[DFT (r2SCAN)] CuGe2Mg4Pd (No. 187), +2% uniaxial deformation along [1-100]: average transverse strain = -0.791 %
[DFT-PBEsol] Co3Fe5 (No. 25) (remark: doubtful: it relaxed to a cell whose proportions differ from the given one's by over 8%): calculated band-gap energy = 0.0 eV